Calculated properties

r2SCAN+rVV10 gives Mg2P2Se6 in R-3, no. 148 a minimum CB to CB+1 separation ΔE_min around the CBM of 0.13 eV and a minimum energy spacing between the highest and second-highest valence bands near the band edge of 0.29 eV.
DFT-r2SCAN predicts that ThTl3 in Pm-3m, no. 221 has a bulk resistivity at room temperature of 12.5 micro-ohm cm.
anisotropic Eliashberg theory in PBEsol gives LiRhBeGe in F-43m, no. 216 a superconducting transition temperature from anisotropic Eliashberg theory of 10.6 K.
r2SCAN+rVV10 gives NaTiNSe in Pmmn, no. 59 an average volume per atom of 16.0 Å^3/atom.
r2SCAN, from the optical spectrum gives VMoB3 in Cmcm, no. 63 a free-carrier plasma energy of 5.18 eV.
DFT-r2SCAN predicts that PaRu2Ga in Fm-3m, no. 225 has a formation energy from the elements of -0.53 eV atom⁻¹.
DFT-r2SCAN gives Li2SnSb2 in I-42d a theoretical smallest direct band-gap energy E_g,dir of 0.91 eV.
DFT-r2SCAN gives cubic rubidium cadmium fluoride (remark: without LO-TO splitting) an ω_max(Γ) of 418 cm^-1.